Calculated properties

With r²SCAN+rVV10, we obtain for the reaction N-H* + MoOF4 → N-MoOF3* + HF on AlN(0001) with a mixed 3:1 NH₂:NH₃ termination, one group on every top Al atom (simulation cell cross-section 1.00 nm²) (remark: other bonds change too; the polar slab has an unscreened field) a Mo-N distance of the bond formed in the reaction, in the product geometry of 1.75 Å.